Simulation summary

formula & symmetry & method & lightness (L*) & CIE a* & CIELAB b* & C* value in CIELAB color space \\
\hline
Ti7NiC5 & Cmcm & DFT (r2SCAN) & 75 & 0.00 & 2 & 2 \\
ScRh4ZnAl2 & P4/mmm & DFT (r2SCAN) & 77 & -5 & 6 & 8 \\
TaRu2 & Cmmm & DFT (r2SCAN) & 80 & -1 & -2 & 2 \\
Y8C3NSe3 & R-3m & DFT (r2SCAN) & 62 & -3 & 6 & 7 \\